First-principles data

compound  symmetry  case  functional  remark  result
diamond cubic Si  Fd-3m, No. 227  interstitial Zr atom (Zr_i), ground-state configuration in each charge state  DD-r2SCAN  the spin is unsure  relaxation volume of the defect with charge +1, electron chemical potential at the VBM 16.3 Å^3; V_rel (q = +1, E_F = CBM) 13.5 Å^3; formation energy shift per percent of tensile biaxial (001) strain, q = +1, at E_F = E_V -127 meV/%; rate of change of formation energy with axial tensile strain, stress applied along [110] only, charge +1, electron chemical potential at the valence band maximum -59 meV/%
Al(C2H5)(ads) → Al(ads) + C2H5(ads) on Al3Sc(111) with mixed Al/Sc termination  -  -  RPBE//rev-vdW-DF2  this method puts whole depositions too far uphill  reaction energy for separately adsorbed reactants and products 0.58 eV
gaseous GaCl3(NCMe)  -  name: (acetonitrile)trichlorogallium  binary-encounter-Bethe (BEB) theory on Hartree-Fock orbitals with an ωB97M-V threshold  not checked against measurements  electron-impact total ionization cross section (TICS) at 12 eV 0.203 Å²; electron-impact total ionization cross section (TICS) at 15 eV 2.25 Å²; electron-impact total ionization cross section (TICS) at 20 eV 6.21 Å²; electron-impact total ionization cross section (TICS) at 30 eV 11.8 Å²; electron-impact total ionization cross section (TICS) at 50 eV 16.5 Å²; electron-impact total ionization cross section (TICS) at 70 eV 17.6 Å²
bare TiN(100) surface  -  O atom (bonded to C; 5.3 Å above the adsorbate-free surface's top heavy atom) of intact adsorbed Mo(CO)6, surface concentration Γ = 0.86 nm⁻²  RPBE ΔSCF on r2SCAN+rVV10 geometries  not checked against measurements; a charge-transfer final state, so the main line may lie higher  O 1s binding energy plus the adsorbate-free surface's work function, minus the 1s binding energy of O bonded to C in gaseous hexacarbonylmolybdenum -3.43 eV